DFT results

As on Ga's site with added H near the interface of Al2O3 on cation-terminated In0.5Ga0.5As(001), depth 9.3 Å in In0.5Ga0.5As from interface 2, between its lower cation-terminated (001) face and Al2O3 by HISS (remark: one site in one model; one charge is only metastable; the passivant doesn't stay bonded at the defect; the same calculation in HSE06 missed its lab check) -> thermodynamic charge-state transition energy (+1/0) from the valence band top of In0.5Ga0.5As 0.92 eV, thermodynamic charge-state transition energy (+1/-1) from the valence band top of In0.5Ga0.5As 0.87 eV
Li_Ta substitutional defect in amorphous Cu50Ta50, average over sites by r2SCAN meta-GGA (remark: not checked against measurements; a learned potential made the glass; only 2 sites gave a value) -> substitution energy relative to bulk Li and bulk Ta 1.03 eV
SiO2 on (001)-oriented Si, Si dangling bond (backed by three Si, a centre of the Pb family) near the interface, 0.9 Å into the Si from interface 1, total charge 0, reaction: Si-F + H2O → Si-OH + HF by HISS (remark: one path at one site in one model; not checked against measurements) -> E_TS − [E(neutral passivated site) + E(H2O, gas)] 1.39 eV
BiSbTe3 (P2/m), interstitial F, an ordered alloy, with the pure elements as reservoirs by r²SCAN+rVV10 with HSE06 band edges (remark: an unsure finite-size correction; a lower state may be missing; not checked against measurements) -> energy of defect formation with the Fermi level at the gap centre -2.38 eV, lowest-formation-energy charge state at midgap -1 e